{"formula": "α-Al2O3", "case": "fluorine replacing oxygen adjacent to an oxygen vacancy defect, charge 0, spin 1/2, about C1 symmetry, nucleus: Al with 3 O at 1.87 to 2.05 Å, with the most spin", "xc": "PBEsol on HSE06 geometries", "²⁷Al quadrupolar coupling constant [MHz]": -11.6, "Voronoi spin population of the atom [electrons]": 0.241}
{"formula": "AlN", "case": "aluminum antisite on the nitrogen site, charge -1, spin 1/2, about Cs symmetry, nucleus: Al with 4 Al at 2.25 to 2.27 Å, part of the defect and with the most spin", "xc": "r²SCAN on HSE06 geometries", "²⁷Al quadrupolar coupling constant [MHz]": 23.5, "Voronoi spin population of the atom [electrons]": 0.387}